Computed values

With r2SCAN+rVV10, we obtain for a Wulff-shaped particle of tetragonal (P42/nmc) HfO2 (with water at a chemical potential of -1.5 eV from a free molecule's energy at 0 K, from bulk and surface energies alone) (remark: this method missed its lab check; rough under about 2 nm) an equivalent sphere diameter below which it is more stable than the monoclinic (P21/c) phase (at that phase's density) of 0.64 nm.